Computed values

* amorphous Si3N4 with 4.3 NH2 and 4.3 NH per 100 Å² of surface, reaction N-H* + MoO2Cl2 → N-MoO2Cl* + HCl at a full inhibitor layer of butanoic acid (bound by nPrCOOH + NH2* → C4H7O2* + NH3; 4.3 per nm²), 1.16 nm² supercell, gas pressure 10 Pa: transition-state theory on r2SCAN+rVV10 (remark: not checked against measurements; its edge-sharing tetrahedra may be unusually reactive; one patch of a glass that a learned potential made; the slab has a lower form; with estimated vibrations) Arrhenius activation energy of the reaction from the adsorbed state (400 °C) 1.50 eV, log10 of the prefactor of the reaction from the adsorbed state in s⁻¹ (400 °C) 13.2, log10 of the rate constant of the reaction from the adsorbed state in s⁻¹ (400 °C) 2.0, log10 of the reverse rate constant in s⁻¹ (400 °C) 7.6, Arrhenius activation energy of desorption of the gaseous product (400 °C) 0.49 eV, log10 of the prefactor of desorption of the gaseous product in s⁻¹ (400 °C) 15.3
* bare Mo(110), reaction MoO2(acac)2 → C10H13MoO6* + H* (by C-H scission; MoO2(acac)2 = bis(acetylacetonato)dioxomolybdenum) at a full inhibitor layer of aniline (bound by aniline → C6H6N* + ½ H2; 2.6 per nm²), less one molecule per cell,, 1.54 nm² cell, gas at 10 Pa: transition-state theory on optB88-vdW//r2SCAN+rVV10 (remark: not checked against measurements; with estimated vibrations) Arrhenius activation energy of the reaction from the adsorbed state (250 °C) 1.22 eV, log10 of the rate constant of the reaction from the adsorbed state in s⁻¹ (250 °C) 1.4, log10 of the reverse rate constant in s⁻¹ (250 °C) 4.8, log10 of the reaction probability per collision (250 °C) 0.0
* methyl-functionalized amorphous SiO2 (model of SiOCH) with 2.8 Si-CH3/nm² and 1.4 OH/nm², reaction O-H* + Ru(C6H6)(chd) → O-Ru(C6H6)(chd·H)* (Ru(C6H6)(chd) = (benzene)(1,3-cyclohexadiene)ruthenium) at a full inhibitor layer of (dimethylamino)trimethylsilane (bound by SiMe3(NMe2) + H* → SiC3H9* + C2H7N; 0.7 per nm²), 1.45 nm² supercell, gas pressure 10 Pa: transition-state theory on HSE06-D3(BJ)//r2SCAN+rVV10 (remark: not checked against measurements; one patch of a glass that a learned potential made; the slab may have a lower form; with estimated vibrations) Arrhenius activation energy of the reaction from the adsorbed state (250 °C) 1.84 eV, log10 of the rate constant of the reaction from the adsorbed state in s⁻¹ (250 °C) -6.1, log10 of the reverse rate constant in s⁻¹ (250 °C) 2.5, log10 of the forward rate per site in s⁻¹, ignoring the reverse reaction (250 °C) -13.9
* clean (111) facet of Cu, reaction Si2Cl6 → Si(SiCl3)Cl2* + Cl* at a full inhibitor layer of butanethiol (bound by BuSH → C4H9S* + ½ H2; 6.1 per nm²), 1.48 nm² supercell, gas pressure 10 Pa: transition-state theory on r2SCAN+rVV10 (remark: not checked against measurements; a surface atom is drawn up, over an unknown barrier; from a constrained structure, not a true saddle; its electronic state is in doubt; with estimated vibrations) Arrhenius activation energy of the reaction from the adsorbed state (400 °C) 2.53 eV, log10 of the prefactor of the reaction from the adsorbed state in s⁻¹ (400 °C) 13.0, log10 of the rate constant of the reaction from the adsorbed state in s⁻¹ (400 °C) -5.9, log10 of the reaction probability per collision (400 °C) -21.5
* amorphous TiO2 with 4.1 OH per nm², reaction O-H* + Hf(NMe2)4 → O-Hf(NMe2)3* + HNMe2 (Hf(NMe2)4 = tetrakis(dimethylamido)hafnium) at a full inhibitor layer of bis(dimethylamino)dimethylsilane (bound by SiMe2(NMe2)2 + H* → SiC4H12N* + C2H7N; 2.0 per nm²), less one molecule per cell,, 1.46 nm² cell, gas at 10 Pa: transition-state theory on rev-vdW-DF2//r2SCAN+rVV10 (remark: not checked against measurements; an unconfirmed saddle; one patch of a glass that a learned potential made; with estimated vibrations) Arrhenius activation energy of the reaction from the adsorbed state (250 °C) 0.73 eV, log10 of the rate constant of the reaction from the adsorbed state in s⁻¹ (250 °C) 6.1, log10 of the reverse rate constant in s⁻¹ (250 °C) 6.3, log10 of the reaction probability per collision (250 °C) -2.3
* amorphous Ta2O5 with 4.7 OH per 100 Å² of surface, reaction O-H* + HfCl4 → O-HfCl3* + HCl at a full inhibitor layer of aniline (bound by aniline + OH* → C6H6N* + H2O; 3.9 per nm²), less one molecule per cell,, 1.27 nm² supercell, gas pressure 10 Pa: transition-state theory on rev-vdW-DF2//r2SCAN+rVV10 (remark: not checked against measurements; one patch of a glass that a learned potential made; the slab has a lower form; with estimated vibrations) Arrhenius activation energy of the reaction from the adsorbed state (250 °C) 0.79 eV, log10 of the rate constant of the reaction from the adsorbed state in s⁻¹ (250 °C) 5.5, log10 of the reverse rate constant in s⁻¹ (250 °C) 8.6, log10 of the reaction probability per collision (250 °C) -4.1
* amorphous InGaZnO4 with 6.9 OH per 100 Å² of surface, reaction O-H* + HfCl4 → O-HfCl3* + HCl at a full inhibitor layer of (dimethylamino)trimethylsilane (bound by SiMe3(NMe2) + H* → SiC3H9* + C2H7N; 3.4 per nm²), 1.16 nm² supercell, gas pressure 10 Pa: transition-state theory on HSE06-D3(BJ)//r2SCAN+rVV10 (remark: not checked against measurements; from a constrained structure, not a true saddle; one patch of a glass that a learned potential made; the slab has a lower form; the true top may be higher; with estimated vibrations) Arrhenius activation energy of the reaction from the adsorbed state (250 °C) 1.55 eV, log10 of the rate constant of the reaction from the adsorbed state in s⁻¹ (250 °C) -4.4, log10 of the reaction probability per collision (250 °C) -17.4
* amorphous Al2O3 with 7.2 OH per 100 Å² of surface, reaction [C6H6N]* + HfCl4 → Cl* + [C6H6N]HfCl3 at a full inhibitor layer of aniline (bound by aniline + OH* → C6H6N* + H2O; 4.5 per nm²), 1.11 nm² supercell, gas pressure 10 Pa: transition-state theory on HSE06-D3(BJ)//r2SCAN+rVV10 (remark: not checked against measurements; from a constrained structure, not a true saddle; one patch of a glass that a learned potential made; the constraint may raise the top; the slab has a lower form; the true top may be higher; with estimated vibrations) Arrhenius activation energy of the reaction from the adsorbed state (250 °C) 2.17 eV, log10 of the rate constant of the reaction from the adsorbed state in s⁻¹ (250 °C) -8.4, log10 of the reaction probability per collision (250 °C) -21.7
* bare TiN(100) surface, reaction MoOF4 → MoOF3* + F* at a full inhibitor layer of acetic acid (bound by AcOH → C2H3O2* + ½ H2; 5.6 per nm²), less one molecule per cell,, 1.78 nm² supercell, gas pressure 10 Pa: transition-state theory on optB88-vdW//r2SCAN+rVV10 (remark: not checked against measurements; with estimated vibrations) Arrhenius activation energy of the reaction from the adsorbed state (400 °C) 0.69 eV, log10 of the rate constant of the reaction from the adsorbed state in s⁻¹ (400 °C) 8.1, log10 of the reverse rate constant in s⁻¹ (400 °C) 12.4, log10 of the forward rate per site in s⁻¹, ignoring the reverse reaction (400 °C) 4.2
* bare Si0.5Ge0.5(100), with buckled dimers (p(2×2)), reaction SiH3Me → SiH2Me* + H* (SiH3Me = methylsilane), 1.22 nm² cell, gas at 10 Pa: transition-state theory on optB88-vdW//r2SCAN+rVV10 (remark: r2SCAN+rVV10 missed its lab check on sticking probabilities; a lower path may exist; one random arrangement of the alloy) Arrhenius activation energy of the reaction from the adsorbed state (250 °C) 0.49 eV, log10 of the rate constant of the reaction from the adsorbed state in s⁻¹ (250 °C) 8.0, log10 of the reverse rate constant in s⁻¹ (250 °C) -2.5, log10 of the forward rate per site in s⁻¹, ignoring the reverse reaction (250 °C) 1.5
* clean (110) facet of W, reaction Mo(C6H6)2 → C12H11Mo* + H* (by C-H scission) at a full inhibitor layer of (dimethylamino)trimethylsilane (bound by SiMe3(NMe2) → SiC5H14N* + ½ H2; 2.0 per nm²), 1.48 nm² supercell, gas pressure 10 Pa: transition-state theory on r2SCAN+rVV10 (remark: not checked against measurements; the inhibitors move aside, over an unknown barrier; with estimated vibrations) Arrhenius activation energy of the reaction from the adsorbed state (250 °C) 1.24 eV, log10 of the prefactor of the reaction from the adsorbed state in s⁻¹ (250 °C) 11.9, log10 of the rate constant of the reaction from the adsorbed state in s⁻¹ (250 °C) 0.0
* amorphous HfO2 with 6.7 OH per 100 Å² of surface, reaction benzaldehyde → benzaldehyde* (bound by its C and its O), 1.19 nm² supercell, gas pressure 10 Pa: transition-state theory on r2SCAN+rVV10 (remark: this method missed its lab check on sticking probabilities; one patch of a glass that a learned potential made) Arrhenius activation energy of the reaction from the adsorbed state (250 °C) 0.56 eV, log10 of the prefactor of the reaction from the adsorbed state in s⁻¹ (250 °C) 12.3, log10 of the rate constant of the reaction from the adsorbed state in s⁻¹ (250 °C) 6.9, log10 of the reverse rate constant in s⁻¹ (250 °C) 12.7, log10 of the forward rate per site in s⁻¹, ignoring the reverse reaction (250 °C) 4.3